Computed values

lithium magnesium telluride (Li2Mg2Te3) (Cmcm) was studied in r2SCAN, where its ρ equals 3.40 g/cm^3, its energy relative to the most stable decomposition products equals 83 meV per atom and its cohesive energy E_c equals 2.95 eV per atom. Within HSE06, promethium aluminum oxide (PmAlO3) (R-3c) (remark: 4f levels left out) is found to have a computed direct band gap of 6.03 eV and a computed band gap including spin-orbit coupling of 5.97 eV. Within PBEsol, the Cs-Ba-Au compound CsBaAu3 (Cmcm) is found to have a formation energy per atom of -0.47 eV per atom. Within r²SCAN+rVV10, PbBi30TcSe40S8 (P1) is found to have a V/N of 29.6 Å³ per atom.